DFT results

Crystal, System, Theory, Remark, E_fin relative to the isolated neutral site and a free H atom [eV]
V_O near the SiO2/Al0.25Ga0.75N interface on the polar faces of Al0.25Ga0.75N, "5.9 Å into the amorphous SiO2 from interface 1, the metal face, (0001), of Al0.25Ga0.75N against SiO2, total charge 0, reaction: among the atoms of Si-Si + a free H atom, a step that forms Si-H", r2SCAN+rVV10, one path at one site in one model; not checked against measurements, -3.19